First-principles data

| Compound | Case | Functional | Remark | E(+2/0) − E_V, with E_V of amorphous InGaZnO4 [eV] |
|---|---|---|---|---|
| an O vacancy near the interface of amorphous SiO2 on amorphous InGaZnO4 | 5.6 Å into the amorphous SiO2 from interface 2 | HSE | one site in one model; this method missed its lab check | 2.31 |